First-principles data

r²SCAN+rVV10 gives the Wulff shape of θ (C2/m) Al2O3 (with water at a chemical potential of -1.0 eV from a free molecule's energy at 0 K, built from the faces (-201), (001), (010), (100)) (remark: not checked against measurements) an area share of the (100) faces of 37 %, an area share of the (001) faces of 47 %, an area share of the (-201) faces of 0.0 % and an area share of the (010) faces of 16 %.